First-principles data

Crystal	Symmetry	Functional	Correction by AFQMC to the cohesive energy [eV per atom]
β-strontium cyanamide	-	AFQMC on cohesion (against r²SCAN)	-0.09
chalcopyrite NaPN2	I-42d	AFQMC on cohesion (against r²SCAN)	0.03